amorphous InGaZnO4 with a low mass density of 5.53 g cm⁻³, Ga atom (bonded to 4 O; 4.00 Å from the defect) at an O vacancy holding one H (charge +1; as H on metal; the missing O was bonded to 1 Ga and 2 Zn; nearest metals Ga at 1.7 Å, Zn at 2.0 Å, Ga at 3.0 Å, Zn at 3.1 Å and Ga at 3.7 Å) by LAK on r2SCAN geometries (remark: such values missed their lab check; a learned potential made the glass) => ⁷¹Ga quadrupolar coupling constant C_Q 31.7 MHz
amorphous In-Ga-Zn-O (In:Ga:Zn = 1:3:2), Ga atom (bonded to 4 O; 3.12 Å from the defect) at an O vacancy holding one H (charge +1; as H on metal; the missing O was bonded to 1 In and 2 Ga; nearest metals Ga at 1.8 Å, In at 2.1 Å, Ga at 2.8 Å, Ga at 3.2 Å and Ga at 3.2 Å) by HSE06 on r2SCAN geometries (remark: such values missed their lab check; a learned potential made the glass) => ⁷¹Ga quadrupolar coupling constant C_Q 17.9 MHz
non-crystalline Ga-Zn oxide of metal composition Ga:Zn = 2:1, Ga atom (bonded to 4 O at 1.83 to 1.86 Å), quenched, defect-free, sample ID 1 by HSE06 on r2SCAN geometries (remark: such values missed their lab check; a learned potential made the glass) => ⁷¹Ga quadrupolar coupling constant C_Q -9.9 MHz
Ga2O3 (amorphous), Ga atom (bonded to 4 O at 1.81 to 1.86 Å) (the lower in coupling of 2 such), quenched, defect-free, sample ID 4 by LAK on r2SCAN geometries (remark: such values missed their lab check; a learned potential made the glass) => ⁷¹Ga quadrupolar coupling constant C_Q 7.5 MHz
non-crystalline In-Ga oxide of metal composition In:Ga = 1:1, Ga atom (bonded to 5 O; 3.96 Å from the defect) at interstitial H (charge -1; as H on metal; nearest metals Ga at 1.7 Å, In at 2.0 Å, In at 2.7 Å, Ga at 3.0 Å and In at 3.6 Å) by HSE06 on r2SCAN geometries (remark: such values missed their lab check; a learned potential made the glass; usually not the lowest form at this charge) => ⁷¹Ga quadrupolar coupling constant C_Q 20.0 MHz
non-crystalline In-Ga oxide of metal composition In:Ga = 3:1, Ga atom (bonded to 4 O at 1.81 to 1.91 Å), quenched, defect-free, sample ID 1 by r2SCAN with semicore states (remark: such values missed their lab check; a learned potential made the glass) => ⁷¹Ga quadrupolar coupling constant C_Q -15.8 MHz
non-crystalline Ga-Zn oxide of metal composition Ga:Zn = 5:1, Ga atom (bonded to 5 O; 2.80 Å from the defect) at interstitial H (charge -1; as a hydroxyl; nearest metals Ga at 2.4 Å, Ga at 2.6 Å, Ga at 2.6 Å, Ga at 2.8 Å and Zn at 2.8 Å) by HSE06 on r2SCAN geometries (remark: such values missed their lab check; a learned potential made the glass; it may ionize in a larger cell; metals trap two of the electrons, and in HSE06 such forms are almost never as stable as charge +1; includes a lasting rearrangement of the glass) => ⁷¹Ga quadrupolar coupling constant C_Q -22.9 MHz
amorphous In-Ga-Zn oxide (In:Ga:Zn = 2:1:1), Ga atom (bonded to 4 O; to 5 O without the defect; 3.24 Å from the defect) at interstitial H (charge -1; as H on metal; nearest metals In at 1.8 Å, Zn at 1.9 Å, Zn at 1.9 Å, Zn at 2.3 Å and Ga at 3.2 Å) by r2SCAN (remark: such values missed their lab check; a learned potential made the glass; usually not the lowest form at this charge) => ⁷¹Ga quadrupolar coupling constant C_Q 15.1 MHz, asymmetry parameter η of the electric field gradient tensor 0.38